Simulation summary

Formula, Space group, System, Functional, Remark, Result
TaNbN, "P3m1, no. 156", "Se replacing N (SeN), site fraction 1/9", PET-OMAD-S (machine-learned potential), -, energy of substitution 4.58 eV
inverse spinel MgGa₂O₄, "Imma, no. 74", "Sn replacing Ga (SnGa) (4-fold site), site fraction 1/16", r2SCAN+rVV10, -, energy of substitution 2.78 eV
In₄AlGaAs₃Sb₃, "Cm, no. 8", -, DFT (PBE), -, average volume per atom 30.6 Å^3/atom
FeCo₂(0001), "P3̄m1, no. 164", 18.5-Å-thick slab, rSCAN, doubtful: it includes the strain energy of another functional's geometry, surface formation energy 2.55 J/m^2
Ge₂CO₂, "I4̄m2, no. 119", "two-dimensional crystal, thickness of 4 layers", PBE+D3(BJ), -, nearest-neighbor distance averaged over all atoms 1.854 Å; distance between the outermost atomic planes 22.90 Å; average layer spacing d_avg 6.230 Å
HfGeO₄, "I4₁/a, no. 88", "neutral vacancy on the Ge sublattice (VGe), 24-site supercell, all Δμ = 0 relative to the elemental phases", DFT (PBE), -, defect formation energy 10.45 eV
CV₂(101̄0), "P3̄m1, no. 164", 7.5-Å-thick slab, DFT (PBE), -, D(E) averaged from about 0.2 eV below to about 0.2 eV above E_F 1.011 states/eV per atom
InGaSSe, "R3m, no. 160", "two-dimensional crystal, thickness of 3 layers", rev-vdW-DF2, doubtful, electron affinity 5.14 eV
Hf3TiS8, P-3m1, "sheet, 2 layers", HSE06 hybrid DFT, -, electron affinity 5.28 eV
delafossite AgAlO₂(112̄0), "R3̄m, no. 166", 4.4-Å-thick slab, HSE06@PBE, -, valence band maximum below the vacuum level 6.39 eV
RhCo₃Si₄, "R3, no. 146", -, DFT (PBE), -, unit-cell parameter a 6.370 Å; c-axis lattice parameter 7.863 Å
Mg₃ZnIn₂(010), "P6̄2m, no. 189", 5.0-Å-thick slab, DFT (PBE), -, D(E) averaged from about 0.2 eV below to about 0.2 eV above E_F 0.442 states/eV per atom